We ran ωB97M-V//ωB97X-D3(BJ) on gaseous IrMeF2 (name: difluoro(methyl)iridium) and found that its contribution of iridium 5d atomic orbitals to the molecular orbital that loses an electron on vertical ionization is 70 %, its contribution of iridium 6s atomic orbitals to the molecular orbital that loses an electron on vertical ionization is 24 %, its contribution of carbon 2p atomic orbitals to the molecular orbital that loses an electron on vertical ionization is 4 % and its r.m.s. radius of the orbital that loses an electron on vertical ionisation is 1.3 Å.
We ran r2SCAN ΔSCF on r2SCAN+rVV10 geometries on a C atom (in CH3; bonded to 3 H, and to 3 Ru of the surface) of reacted AlHMe2 (split into CH4Al (on Ru) and CH3 (on Ru)) on adsorbate-free Ru(0001) (coverage 0.99 per nm²) (remark: its lab check passed, but had no case like this; other products may be lower) and found that its binding energy E$_{b}$ of the carbon 1s level with respect to the Fermi energy after calibration to one experimental line is 284.08 eV.
When the aqueous cleavage of the Si-O bond of Si(OH)3-OGe(OH)3 (a cluster model of SiGe's oxide) by water (helped by H3PO4) (3 further explicit waters, etchant at 1 mol/L, an alternative to the lowest path found, associative path) is calculated with ωB97M-V/SMD//B3LYP-D4 (remark: this method missed its lab check), the largest free energy barrier at 25 °C measured from the reactants or any preceding minimum is 82.8 kJ/mol.
We ran B2GP-PLYP-D3(BJ)//ωB97X-D3(BJ) on the gas-phase dissociation Htfac → CF3C(OH)CHCO + CH3 (parent molecule: trifluoroacetylacetone (enol)) (remark: not checked against measurements) and found that its energy required to break the bond at T = 0 K is 3.76 eV.
We ran LAK on r2SCAN geometries on a Ga atom (bonded to 6 O; 2.48 Å from the defect) at interstitial H (charge -1; as a hydroxyl; nearest metals In at 2.4 Å, Ga at 2.5 Å, In at 2.5 Å, In at 2.7 Å and Ga at 3.0 Å) in amorphous In-Ga oxide (In:Ga = 1:1) (remark: such values missed their lab check; a learned potential made the glass; metals trap two of the electrons, and in HSE06 such forms are almost never as stable as charge +1; includes a lasting rearrangement of the glass) and found that its C_Q(⁷¹Ga) is 6.4 MHz.
We ran GGA-PBEsol on P21/c Hf$_{0.5}$Zr$_{0.5}$O$_{2}$ with 6.25% of the cations replaced by Ca, charge-balanced by O vacancies at 3.12% site concentration (clamped to the polar phase's (001) plane at +2% biaxial strain, in its own lowest orientation, one quasi-random Hf15Zr15Ca2O62 cell) (remark: not checked against measurements) and found that its shortest pseudocubic lattice parameter is 5.140 Å, its intermediate pseudocubic lattice parameter is 5.150 Å and its max(a$_{pc}$, b$_{pc}$, c$_{pc}$) is 5.354 Å.
We ran LAK on r2SCAN geometries on a Ga atom (bonded to 6 O; 3.91 Å from the defect) at an O vacancy (charge +2; the missing O was bonded to 1 In, 1 Ga and 1 Zn; nearest metals Ga at 2.2 Å, In at 2.3 Å, Zn at 2.3 Å, Zn at 2.7 Å and Zn at 3.2 Å) in a-InGaZnO$_{4}$ model prepared by cooling at 3 K/ps (remark: such values missed their lab check; a learned potential made the glass) and found that its C_Q(⁷¹Ga) is 8.9 MHz.
When a Zn atom (neighbours O at 1.84, 1.93 and 1.95 Å; nearest metal Zn at 2.82 Å; 2.22 Å from the defect) at an O vacancy (charge +1; the missing O was bonded to 1 In, 1 Ga and 2 Zn; nearest metals In at 1.8 Å, Zn at 2.2 Å, Zn at 2.6 Å, Ga at 3.0 Å and Ga at 3.6 Å) in amorphous In-Ga-Zn-O (In:Ga:Zn = 3:1:2) is calculated with LAK on r2SCAN geometries (remark: a learned potential made the glass; this form is never the stable one in HSE06), the l = 0 component of the spin population in the atom's PAW augmentation sphere is 0.002 electrons, the p component of the local spin magnetization in the PAW sphere is 0.011 electrons and the local d spin magnetization in the PAW sphere is 0.013 electrons.
When the reaction Rh(acac)* + Hacac(g) → Rh(acac)2* + 0.5 H2(g) at the added Rh atom (originally bonded to 3 Rh) on Rh(111) with an adatom (1.55 nm² cell) is calculated with r2SCAN+rVV10 (remark: not checked against measurements; its electronic state is in doubt; r2SCAN+rVV10's magnetism here may be an artefact), the energy of reaction for ligand uptake is -2.38 eV.
When a reconstruction of the clean β-phase Ga$_{2}$O$_{3}$ (010) face, after HF adsorption (15.3 molecules nm⁻²) (1.37 nm² cell) is calculated with r2SCAN+rVV10 (remark: a rebuilt layer, which a real surface needn't reach; from a provisional projection), the average H–O ICOHP of added H bonded to 1 O is -9.00 eV and the avg. H-O bond order from ICOBI, added H on 1 O is 0.72.
We ran HSE06 on AlNi$_{2}$Zr [Fm$\bar{3}$m] (remark: not checked against measurements; the lattice has imaginary phonons at 295 K in one or more functionals; this method has a lower state, which isn't used) and found that its combined area of the spin-up and spin-down Fermi surfaces is 30.7 Å⁻², its average carrier speed at the Fermi level is 4.92 ×10⁵ m/s and its N(E$_{F}$) is 0.594 states/(eV atom).
When the reaction Si-N + HF → Si-F + H-N of one molecule with one Si-N bond in a-Hf$_{2}$Si$_{2}$O$_{5}$N$_{2}$ (at one 1.7 Å bond picked as typical, with the attacked Si bonded to 2 O and 2 N, and the leaving N to 3 Si at angles of 122° and 123° to the bond) is calculated with r2SCAN+rVV10 (remark: this method missed its lab check on reaction energies; a learned potential made the glass; the search is unsure in glasses with a metal; the attacked bond doesn't fully break), the Gibbs energy of reaction Δ$_{r}$G (25 °C, all partial pressures 1 bar) is 0.24 eV, the Gibbs energy of reaction Δ$_{r}$G (400 °C, all partial pressures 1 bar) is 0.83 eV and the Gibbs energy of reaction Δ$_{r}$G (900 °C, all partial pressures 1 bar) is 1.59 eV.
When gallium-doped wurtzite Al$_{0.75}$Sc$_{0.25}$N (25% of cation sites) (stress-free, one quasi-random Al24Sc12Ga12N48 cell, single domain) is calculated with LDA (remark: the same calculation in r2SCAN+rVV10 missed its lab check), the d33 is 13.8 pm/V, the d31 is -5.4 pm/V, the d15 is -3.4 pm/V and the d33,f (clamped film, along c) is 8.21 pm/V.
When an In atom (bonded to 5 O; 3.75 Å from the defect) at interstitial H (charge -1; as H on metal; nearest metals Zn at 1.7 Å, In at 1.8 Å, Zn at 3.0 Å, In at 3.2 Å and In at 3.3 Å) in amorphous In-Zn oxide (In:Zn = 2:1) is calculated with HSE06 on r2SCAN geometries (remark: such values missed their lab check, which had only other elements; a learned potential made the glass; usually not the lowest form at this charge), the quadrupole coupling constant C_Q of ¹¹⁵In is 288 MHz.
We ran LDA on monoclinic P21/c ZrO$_{2}$ co-doped with Gd (3.12%) and Nb (3.12%) on the cation sublattice (stress-free, one quasi-random Zr30GdNbO64 cell) and found that its one third of the trace of the static dielectric tensor at fixed strain is 19.9, its minimum principal static dielectric constant (clamped, constant strain) is 16.1, its intermediate principal value of the clamped static dielectric tensor is 20.8 and its maximum principal static dielectric constant, strain-clamped is 22.8.
When an O atom (bonded to 2 Ga and 1 Zn; 2.73 Å from the defect) (the higher in coupling of 2 such) at an O vacancy holding two H (charge 0; as two H on metals; the missing O was bonded to 2 Ga and 2 Zn; nearest metals Ga at 1.9 Å, Zn at 2.3 Å, Zn at 2.7 Å, Zn at 3.0 Å and Ga at 3.0 Å) in amorphous Ga-Zn oxide (Ga:Zn = 1:1) is calculated with HSE06 on r2SCAN geometries (remark: such values missed their lab check; a learned potential made the glass), the C_Q(¹⁷O) is 6.41 MHz.
We ran transition-state theory on rev-vdW-DF2//r2SCAN+rVV10 on the etch step (*O)2Si(OH)2 + HF(g) + H2O(g) → (*O)2SiF(OH) + H2O(g) + H2O(g) (HF replacing OH, with H2O as the proton's relay) on hydroxylated (0001) surface of α-quartz SiO$_{2}$ with 9.7 geminal silanol groups nm⁻² (1.44 nm² cell) (remark: r2SCAN+rVV10 missed its lab check on barriers; the products lie above the transition state) and found that its log10 of the first-order rate constant in s⁻¹ for reaction of the adsorbed reactant at 25 °C is -2.3, its log10 of the first-order rate constant in s⁻¹ for reaction of the adsorbed reactant at 250 °C is 3.3 and its log10 of the first-order rate constant in s⁻¹ for reaction of the adsorbed reactant at 600 °C is 6.2.
We ran RPBE//rev-vdW-DF2 on the reaction RuH2* → RuH* + H* on Ru/Si-terminated CsCl-type RuSi(110) (remark: this method puts whole depositions too far uphill) and found that its energy change of the surface reaction, each species adsorbed on its own is 0.38 eV.
We ran RPBE on r2SCAN geometries on the recoil ejection of SiH3 from the surface of H/Si(100) at a coverage of 13.5 nm⁻² (substrate initially bare with p(2×2) buckled dimers) (kick along the outward normal to the group SiH3 as a whole, which has 1 Si-Si bond to the surface and whose Si lies 0.90 Å below the highest atom, 1.18 nm² cell at 0 K) (remark: the same calculation in r2SCAN missed its lab check on differences between elements' cohesive energies) and found that its unrelaxed binding energy of SiH$_{3}$ (cost of removal as a neutral unit, all atoms fixed) is 2.66 eV.
When a short-circuited SrIrO$_{3}$/PbTiO$_{3}$/SrIrO$_{3}$ (001) capacitor with a tetragonal P4mm film and SrO-terminated electrodes (17 cation planes thick, ending in TiO2, cubic perovskite SrIrO3 strained to fit the film, abrupt single-domain model, planes counted from the interface that the polarization points away from) is calculated with r2SCAN+rVV10 (remark: not checked against measurements), the out-of-plane polar shift between the cation and anion sublattices at cation layer 7 is 0.20 Å, the out-of-plane polar shift between the cation and anion sublattices at cation layer 8 is 0.24 Å, the out-of-plane polar shift between the cation and anion sublattices at cation layer 9 is 0.20 Å, the out-of-plane polar shift between the cation and anion sublattices at cation layer 10 is 0.24 Å, the out-of-plane polar shift between the cation and anion sublattices at cation layer 11 is 0.20 Å and the out-of-plane polar shift between the cation and anion sublattices at cation layer 12 is 0.24 Å.
When the reaction Ti(Cp)* → Ti(cyclo[CCHCHCHCH])* + H* on N/Ti-terminated TiN(100) is calculated with rev-vdW-DF2, the breaking C-H bond distance at the TS is 1.63 Å, the modulus of the imaginary harmonic frequency of the transition structure on a rigid slab is 1198 cm^-1, the net Bader charge of the adsorbate at the transition state is 0.32 e and the ΔE$_{ZPE}$‡ for the forward reaction is -0.16 eV.
When a freestanding nanowire (growth direction [100], diameter 0.43 nm) of cobalt monosilicide [P2$_{1}$3] (6 atoms per repeat, as Co3Si3) is calculated with r²SCAN (remark: not checked against measurements; partly reconstructed from the ideal cut; magnetic here, unlike the bulk, perhaps spuriously), the per-atom excess energy E$_{exc}$ vs. bulk (0 K) is 1.438 eV/atom and the excess energy per unit nominal surface area at 0 K is 2.34 J m-2.
We ran HSE06 on r2SCAN geometries on an O atom (bonded to 4 In; 3.73 Å from the defect) at interstitial H (charge -1; as a hydroxyl; nearest metals In at 2.6 Å, In at 2.7 Å, In at 2.7 Å, In at 3.2 Å and In at 3.2 Å) in amorphous In$_{2}$O$_{3}$ (remark: such values missed their lab check; a learned potential made the glass; it may ionize in a larger cell; metals trap two of the electrons, and in HSE06 such forms are almost never as stable as charge +1; includes a lasting rearrangement of the glass) and found that its C_Q(¹⁷O) is 1.66 MHz.
When the point defect Se$_{\mathrm{N}}$ in alpha-silicon nitride (on the 6c site with 3 Si neighbours at a mean 1.73 Å, with the pure elements as reservoirs) is calculated with r2SCAN with HSE06 band edges (remark: not converged with the cell's size; not checked against measurements), the formation energy with the Fermi level at midgap is 5.70 eV and the ground-state defect charge for E$_{F}$ − E$_{V}$ = E$_{g}$/2 is 1 e.